Simulation summary

According to DFT (PBE), HfZrO4 (Pc) has an average distance from Hf to its 7 nearest neighbors of 2.163 Å.